Calculations on the (10-10) facet of ScAu5 (#189) (film thickness 8.6 Å) with r2SCAN meta-GGA yield a work function of 4.71 eV.
With DFT-LDA, we obtain for the (010) facet of HfTaNiSi2 (#12) (film thickness 7.6 Å) a work function of 4.35 eV.
With DFT-LDA, we obtain for the (100) facet of YCo2Si2 (#139) (film thickness 7.7 Å) a work function of 4.50 eV.
Calculations on the (010) surface of Sr3InAlSi2 (Imm2) (9.5 Å film) with DFT-LDA yield a work function of 2.21 eV.
Calculations on the (100) surface of FePt4 (I4/m) (12.2 Å film) with DFT-LDA yield a work function of 5.52 eV.
Calculations on the (001) facet of Mg5In6Al (#71) (film thickness 6.8 Å) with HSE06 hybrid DFT yield a work function of 3.98 eV.
Calculations on a neutral Se vacancy in a sheet of Sn3S4Se2 (36-atom cell) with optB86b-vdW (remark: doubtful) yield a work function of 5.03 eV.
With vdW-DF-cx, we obtain for the (110) facet of NbPt2 (#139) (film thickness 9.6 Å) a work function of 4.65 eV.